Relaxed structures from a DFT study of the etch step SOCl2(g) → Cl (on 4 Sr) + SOCl (on 1 O and 3 Sr), with the surface's Ti-O, Sr-O, Sr-O and Sr-O parted (SOCl2 breaking its S-Cl bond) on bare tetragonal SrTiO3(001), SrO-ended

They can include metastable forms and reference structures, such as a clean host or a free molecule. Learned potentials proposed many of the starting structures, and made any amorphous part.

A slab (Cl2O57SSr24Ti16), relaxed in r2SCAN+rVV10 with the first 40 atoms held:
100
Lattice="11.0046 0 0 0 11.0046 0 0 0 25" pbc="T T F"
O 5.495 0.001 6
O 10.998 0.001 6
O 2.754 2.752 6
O 8.257 2.752 6
O 5.495 5.503 6
O 10.998 5.503 6
O 2.754 8.255 6
O 8.257 8.255 6
Sr 2.751 0.003 6.193
Sr 8.253 0.003 6.193
Sr 5.499 2.754 6.193
Sr 11.001 2.754 6.193
Sr 2.751 5.505 6.193
Sr 8.253 5.505 6.193
Sr 5.499 8.256 6.193
Sr 11.001 8.256 6.193
Ti 5.501 0.002 7.918
Ti 11.003 0.002 7.918
Ti 2.749 2.753 7.918
Ti 8.252 2.753 7.918
Ti 5.501 5.505 7.918
Ti 11.003 5.505 7.918
Ti 2.749 8.256 7.918
Ti 8.252 8.256 7.918
O 4.061 1.313 7.957
O 9.564 1.313 7.957
O 1.31 1.441 7.95
O 6.812 1.441 7.95
O 4.188 4.064 7.957
O 9.69 4.064 7.957
O 1.437 4.192 7.951
O 6.939 4.192 7.951
O 4.061 6.816 7.957
O 9.564 6.816 7.957
O 1.31 6.943 7.95
O 6.812 6.943 7.95
O 4.188 9.567 7.957
O 9.69 9.567 7.957
O 1.437 9.694 7.951
O 6.939 9.694 7.951
Sr 2.842 0.011 9.934
O 2.697 2.704 9.918
O 8.33 2.679 9.92
Sr 0.005 2.846 9.937
Sr 5.492 2.755 9.926
Sr 2.755 5.505 9.929
O 5.498 5.499 9.856
Sr 8.251 5.503 9.932
O 11.003 5.504 9.91
Sr 10.996 8.162 9.932
O 2.667 8.332 9.922
Sr 5.513 8.256 9.929
O 8.309 8.319 9.928
O 5.504 11.003 9.908
Sr 8.162 10.997 9.932
O 10.988 10.986 9.996
O 6.825 4.089 11.736
O 4.174 6.916 11.735
Ti 0.002 0.003 11.784
O 4.079 4.169 11.806
Ti 5.504 5.507 11.837
O 6.918 6.834 11.789
Ti 5.505 0.002 11.94
O 6.935 1.315 11.871
O 4.171 1.42 11.877
O 1.331 4.091 11.885
O 9.602 4.156 11.877
Ti 11.002 5.508 11.938
O 1.399 6.853 11.87
O 9.672 6.923 11.886
O 6.834 9.589 11.886
O 4.07 9.69 11.879
O 1.389 1.304 12.04
Ti 2.744 2.748 11.958
Ti 8.245 2.755 11.951
Ti 2.755 8.251 11.953
Ti 8.259 8.262 11.975
O 9.62 9.708 12.135
O 9.716 1.371 12.205
O 1.288 9.64 12.215
Sr 5.494 2.823 13.642
Sr 2.814 5.5 13.644
Sr 5.502 8.183 13.65
Sr 8.181 5.502 13.651
O 5.506 0.008 13.838
Sr 8.113 0.023 13.821
O 2.842 2.849 13.821
Sr 10.999 2.901 13.808
O 8.033 2.95 13.761
O 0.002 5.51 13.839
O 5.501 5.503 13.755
O 2.959 8.042 13.763
Sr 0.003 8.112 13.828
O 8.114 8.109 13.82
Sr 2.888 10.996 13.796
O 0.656 0.658 14.887
O 9.98 9.993 15.369
S 10.94 10.945 15.991
Cl 9.283 1.774 16.219
Cl 1.748 9.269 16.218
